1. amorphous InGaZnO$_4$, Ga atom (neighbours O at 1.79, 1.85, 1.88 and 1.92 Å; nearest metal Ga at 3.09 Å; 2.33 Å from the defect) at interstitial H (charge +1; as a hydroxyl; nearest metals Zn at 2.2 Å, Ga at 2.3 Å, In at 2.4 Å, In at 2.6 Å and Zn at 2.7 Å): LAK ΔSCF on r2SCAN geometries (remark: not checked against measurements; a learned potential made the glass; without the cell's charged background, about 0.2 eV higher per unit of positive charge) ΔBE(Ga 2p) relative to the Ga mean in the defect-free film 0.64 eV